Computed values

Mo4S6TeSe (Pm) by DFT-LDA -> calculated bandgap energy 0.41 eV
Ba2Nb5O9 (P4/mmm), +1.5% isotropic strain within the (100) plane by BLYP -> calculated bandgap energy 0.00 eV
AuInTeSe (P4mm) by rev-vdW-DF2 -> calculated bandgap energy 0.00 eV
Cu4CoSn2S7 (C2) by ωB97X (remark: not the ground state) -> calculated bandgap energy 5.72 eV
In3Al2Sb2As3 (Imm2), +2% isotropic strain within the (010) plane by HSE06 hybrid DFT -> calculated bandgap energy 0.53 eV
VMnAl2 (P4/mmm) by HSE06 hybrid DFT -> calculated bandgap energy 0.00 eV
Zr2Si (I4/mcm), +1.5% uniaxial strain along [001], other dimensions held by HSE06 hybrid DFT -> calculated bandgap energy 0.00 eV; vs experiment: unstrained Zr2Si (tetragonal, I4/mcm): band gap = 0 eV (metallic, no gap)
Mg2CdZnTe4 (I-42m) by PBEsol+D3(BJ) -> calculated bandgap energy 1.59 eV
bcc Ar by DD-r2SCANH -> calculated bandgap energy 14.46 eV; vs experiment: Ar (solid): band gap = 14.2 eV (direct)
CaZn (Cmcm), sheared by +2.4% between the [100] and [010] axes by r2SCAN meta-GGA -> calculated bandgap energy 0.00 eV
Sr2Fe2BiSbN (Cm) by PBEsol+DMFT -> calculated bandgap energy 0.00 eV
Ga4In3N7 (R3m) by DFT-LDA -> calculated bandgap energy 0.38 eV
W4BC (P2/c), +0.75% biaxial strain in the (100) plane by r2SCAN meta-GGA -> calculated bandgap energy 0.00 eV
C6H2B2Cl2S4 (P-1) by RS-DDH -> calculated bandgap energy 5.15 eV
InAlAs2 (P3m1), -3% equibiaxial strain in (11-20), other strain components zero by evGW0@r2SCAN -> calculated bandgap energy 1.62 eV
Tl2RbAsF6 (Fm-3m), in the Cs2RbAsF6 lattice by GW (G0W0 from PBEsol) -> calculated bandgap energy 4.21 eV
Ti2SiMoC4 (P3m1) by OFR2 -> calculated bandgap energy 0.00 eV
Tl2NbO3F (I4mm), -1% strain applied along the [100] axis by HSE06 hybrid DFT -> calculated bandgap energy 2.91 eV
PtCuAl6 (P4/mmm) by revTPSS -> calculated bandgap energy 0.00 eV
NbZrSe2Te2 (C2/m) by PBEsol+DMFT -> calculated bandgap energy 0.00 eV
C6H8N2O2 (P21/c), at 1 GPa by r2SCAN+D3(BJ) -> calculated bandgap energy 2.31 eV
C14H4Br10 (P-1) by r2SCAN+D3(BJ) -> calculated bandgap energy 2.71 eV
Ga2Al3P5 (R3m), +3.6% strain applied along the [11-20] axis by r2SCAN+D4 -> calculated bandgap energy 1.56 eV
MgPb4SSe4 (I4/m), -1% isotropic strain within the (001) plane by SG4 -> calculated bandgap energy 0.61 eV